* GaIn3Te4 [Cm, monoclinic]: PET-OMAD-S+D3(BJ) (machine-learned potential) ΔEf -0.21 eV/atom